DFT results

[r²SCAN] ZrMnPt2 (space group I4/mmm, tetragonal): colour parameter L* = 78, color coordinate a* = 4, CIELAB b* = 5, chroma (C*ab) = 6